Simulation summary

[BEEF-vdW on rev-vdW-DF2 geometries] (111) face of bare silver, ordered monolayer of the alkyne C6H10 (R-C≡CH → RCC* + ½ H2, R = butyl) (remark: not checked against measurements; a small difference, which magnifies errors): differential reaction energy per molecule from 3.97 to 4.63 molecules/nm² (negative = favorable) = 0.1 eV, differential reaction energy per molecule from 4.63 to 5.56 molecules/nm² (negative = favorable) = 0.0 eV
[BEEF-vdW on rev-vdW-DF2 geometries] bare Ir(111), ordered monolayer of the alcohol C8H18O (R-OH → RO* + ½ H2, R = octyl) (remark: not checked against measurements; a thicker slab probably binds a little more strongly; a small difference, which magnifies errors): differential reaction energy per molecule from 3.93 to 4.49 molecules/nm² (negative = favorable) = -0.4 eV, differential reaction energy per molecule from 4.49 to 5.24 molecules/nm² (negative = favorable) = 0.8 eV
[BEEF-vdW on rev-vdW-DF2 geometries] (110) face of bare tungsten, ordered monolayer of the thiol C8H18S (R-SH → RS* + ½ H2, R = octyl) (remark: not checked against measurements; a small difference, which magnifies errors): differential reaction energy per molecule from 3.54 to 4.04 molecules/nm² (negative = favorable) = -2.1 eV
[BEEF-vdW on rev-vdW-DF2 geometries] (111) face of bare rhodium, ordered monolayer of the carboxylic acid C12H22O2 (R-COOH → RCOO* + ½ H2, R = undec-10-enyl) (remark: not checked against measurements; a small difference, which magnifies errors): differential reaction energy per molecule from 4.02 to 4.60 molecules/nm² (negative = favorable) = -0.3 eV, differential reaction energy per molecule from 4.60 to 5.36 molecules/nm² (negative = favorable) = -1.9 eV
[BEEF-vdW on rev-vdW-DF2 geometries] bare rutile TiO2(110), ordered monolayer of the alcohol C12H26O (R-OH → RO* + H*, R = dodecyl, H* on a surface anion) (remark: not checked against measurements; sensitive to the slab's thickness; a small difference, which magnifies errors; at one density or more, not every molecule is bonded to the surface; at one density or more, protons moved, so the layer isn't quite the equation's product): differential reaction energy per molecule from 3.49 to 5.23 molecules/nm² (negative = favorable) = -1.0 eV
[r2SCAN+rVV10 on rev-vdW-DF2 geometries] (111) face of bare gold, ordered monolayer of the alcohol C12H26O (R-OH → RO* + ½ H2, R = dodecyl) (remark: not checked against measurements; without the herringbone reconstruction; a small difference, which magnifies errors): differential reaction energy per molecule from 3.92 to 4.58 molecules/nm² (negative = favorable) = -0.4 eV, differential reaction energy per molecule from 4.58 to 5.49 molecules/nm² (negative = favorable) = 0.0 eV
[BEEF-vdW on rev-vdW-DF2 geometries] bare Cu(110), ordered monolayer of the thiol C18H38S (R-SH → RS* + ½ H2, R = octadecyl) (remark: not checked against measurements; without the metal adatoms that real thiolates bind; a thicker slab binds a little more weakly; a small difference, which magnifies errors): differential reaction energy per molecule from 3.72 to 4.46 molecules/nm² (negative = favorable) = -0.6 eV, differential reaction energy per molecule from 4.46 to 5.58 molecules/nm² (negative = favorable) = -1.4 eV
[rev-vdW-DF2] bare β-Ga2O3(010), ordered monolayer of the sulfonic acid C8H18O3S (R-SO3H → RSO3* + H*, R = octyl, H* on a surface anion) (remark: not checked against measurements; the uncoated surface has a lower, rebuilt form; a small difference, which magnifies errors): differential reaction energy per molecule from 1.46 to 2.91 molecules/nm² (negative = favorable) = -2.8 eV, differential reaction energy per molecule from 2.91 to 4.37 molecules/nm² (negative = favorable) = -2.9 eV